| crystal | space group | case | functional | result |
|---|---|---|---|---|
| Fe$_2$Co$_2$Ni | I4mm, no. 107 | - | DFT-PBEsol | lattice constant a 2.457 Å; lattice constant c 17.72 Å; density 8.950 g/cm³; mean distance to the nearest neighbour 2.453 Å; shortest distance between two atoms 2.448 Å |
| Sb$_2$Se$_2$Te | R3m, no. 160 | sulfur-on-selenium substitution (6-fold site), 1 in 14 | r2SCAN+D3(BJ) | lattice constant a 4.107 Å; lattice constant c 29.50 Å; mean distance from the doped site to its 6 nearest neighbours 2.946 Å; change in volume per atom -0.496 % |
| Pb$_5$SSe$_3$Te | Cm, no. 8 | - | DFT-HSE06 | lattice constant a 14.52 Å; lattice constant b 4.379 Å; lattice constant c 10.76 Å; density 7.987 g/cm³; mean distance to the nearest neighbour 3.034 Å; β of the conventional cell 119.5 ° |
| Cd4S3Se | Pmn21 | Al substituting for Cd (site 1 of 3), 1 in 16 | DFT-r2SCAN | lattice constant a 8.387 Å; lattice constant b 7.251 Å; lattice constant c 6.868 Å; mean distance from the doped site to its 4 nearest neighbours 2.331 Å; change in volume per atom -0.433 % |